According to PBEsol, a neutral missing nitrogen atom in CoCN₂ (space group P6₃/mmc) (32-atom cell, from the pure elements) has a defect formation energy of 1.3 eV.
According to PBEsol, a neutral missing arsenic atom (site 3 of 8) in ordered In₀.₆₂₅Al₀.₃₇₅As (space group Cm) (32-atom cell, from the pure elements) has a defect formation energy of 2.0 eV.
At the PBEsol level, a neutral Cu-on-Zn antisite in Hf3Cu2Zn3 (space group P-62m) (24-atom cell, from the pure elements) shows a defect formation energy of 0.2 eV.
At the r²SCAN level, a neutral Pd-on-Pt antisite (site 1 of 4) in Pt9Pd2Au (space group P4/mmm) (24-atom cell, from the pure elements) shows a defect formation energy of -0.3 eV.
According to PBEsol, a neutral S interstitial in In5S8 (space group I-4m2) (26-atom cell, S-rich) has a defect formation energy of -1.0 eV.
At the SevenNet-0 (machine-learned potential) level, a neutral As vacancy (site 3 of 3) in Al6As5Sb (space group R3) (48-atom cell, from the pure elements) shows a defect formation energy of 2.8 eV.
According to r²SCAN, a neutral Zr vacancy (13-fold site) in Zr3Co2Au (space group P4/mmm) (24-atom cell, from the pure elements) (remark: doubtful: it includes the strain energy of another functional's geometry) has a defect formation energy of 2.2 eV.
According to r²SCAN+rVV10, a neutral missing copper atom in Sr₃Au₄Cu₂ (space group C2/m) (27-atom cell, from the pure elements) has a defect formation energy of 0.1 eV.
According to HSE06, a neutral Mn vacancy (next to 7 Co, 6 Mn and 1 Pt) in Mn6Co5Pt (space group Immm) (24-atom cell, from the pure elements) (remark: doubtful: it includes the strain energy of another functional's geometry) has a defect formation energy of 0.1 eV.
According to MACE-MPA-0 (machine-learned potential), a neutral La-on-Cu antisite in La4CuZn (space group P4/mmm) (24-atom cell, from the pure elements) has a defect formation energy of 0.9 eV.
At the r²SCAN level, neutral gallium on the copper site (next to 3 Ca, 3 Cu and 4 Ga) in Ca₃Cu₈Ga₃ (space group P1̄) (28-atom cell, from the pure elements) shows a defect formation energy of -0.2 eV.
At the PET-OMAD-S (machine-learned potential) level, neutral titanium on the tantalum site (6-fold site) in Ti₃Ta₃Si₄ (space group C2) (30-atom cell, from the pure elements) shows a defect formation energy of -0.3 eV.
According to optB88-vdW, a neutral calcium interstitial in CaYPd₆ (space group P6̄m2) (24-atom cell, from the pure elements) (remark: doubtful: it includes the strain energy of another functional's geometry) has a defect formation energy of 3.5 eV.
At the r²SCAN level, a neutral Au-on-Al antisite in Hf3PdNiAuAl3 (space group P3) (27-atom cell, from the pure elements) shows a defect formation energy of 0.4 eV.
At the BEEF-vdW level, a neutral missing nickel atom (site 3 of 3) in Ni₈In₂Bi (space group P4/mmm) (44-atom cell, from the pure elements) (remark: doubtful: it includes the strain energy of another functional's geometry) shows a defect formation energy of 0.2 eV.
At the HSE06 level, a neutral missing strontium atom in SrPd₂InSi (space group P4/nmm) (30-atom cell, from the pure elements) (remark: doubtful: it includes the strain energy of another functional's geometry) shows a defect formation energy of 3.3 eV.
At the PET-OMAD-S (machine-learned potential) level, a neutral missing yttrium atom (site 3 of 3) in SrY₃Zn₄ (space group P4/mmm) (32-atom cell, from the pure elements) shows a defect formation energy of 2.3 eV.
According to HSE06, neutral tin on the gold site (site 2 of 3) in Y₆Au₅Sn (space group Cmmm) (36-atom cell, from the pure elements) (remark: doubtful: it includes the strain energy of another functional's geometry) has a defect formation energy of 0.5 eV.
At the SevenNet-0 (machine-learned potential) level, a neutral N interstitial in YNb3Fe8 (space group P3m1) (36-atom cell, from the pure elements) shows a defect formation energy of -1.8 eV.
At the PET-MAD-S 1.6 (machine-learned potential) level, a neutral missing titanium atom in O3-NaTiS₂ (space group R3̄m) (28-atom cell, from the pure elements) shows a defect formation energy of 3.0 eV.
According to HSE06, a neutral tin interstitial in ordered Si₀.₅Sn₀.₅ (space group P2/m) (24-atom cell, Sn-rich) (remark: doubtful: it includes the strain energy of another functional's geometry) has a defect formation energy of 3.4 eV.
According to r²SCAN, a neutral missing copper atom in Au₂Cu₃ (space group R3̄m) (35-atom cell, Cu-rich) has a defect formation energy of 0.5 eV.
According to LDA, neutral aluminum on the chromium site in CrPt₂Al (space group P4/mmm) (32-atom cell, from the pure elements) (remark: doubtful: it includes the strain energy of another functional's geometry) has a defect formation energy of -2.2 eV.
At the HSE06 level, a neutral Cu interstitial in RuAgBi2O6 (space group R3) (30-atom cell, from the pure elements) (remark: doubtful: it includes the strain energy of another functional's geometry) shows a defect formation energy of 0.7 eV.